When BrGaSe in Pnnm is calculated with r2SCAN meta-GGA, the minimum direct band gap in r2SCAN (starting point of the model) is 2.60 eV.